DFT results

When WV3S6Te2 (P3m1) is calculated with HSE06 (remark: doubtful: it includes the strain energy of another functional's geometry), the formation energy from the elements is -0.8 eV/atom. We ran HISS on PbCd2S3 (Imm2) and found that its calculated smallest valence-to-conduction band gap at the same k-point is 2.823 eV.